Computed values

Formula; Case; Method; Remark; Result
CH2CHC adsorbate on Ru(10-11); -; optB88-vdW//rev-vdW-DF2; the same calculation in rev-vdW-DF2 missed its lab check; formation energy (against CH4(g) and H2(g)) 2.01 eV
CH3CH2C(O)CCCHCHCH adsorbate on Mo(321); -; optB88-vdW//rev-vdW-DF2; the same calculation in rev-vdW-DF2 missed its lab check; formation energy (against CH4(g), H2O(g) and H2(g)) 4.96 eV
interstitial molecular O2 in low-density amorphous InGaZnO4 (ρ = 5.24 g/cm³); cavity-adjacent position occupied in the 0 charge state by spin-triplet O2, both O atoms uncoordinated by metal, εF at the CBM, chemical potential taken from O2 gas; r2SCAN meta-GGA; "a learned potential made the glass; not checked against measurements, and a related check on crystals missed; without dispersion; one site in one model"; formation energy (charge 0) -0.16 eV